Calculated properties

According to r2SCAN+U, Sr2YCoO5 (P-1) has an E_form of -2.82 eV/atom.

According to DFT (r2SCAN), C4Cr3Li2O18Sc3 (P-1, #2) has an E_form of -2.40 eV/atom.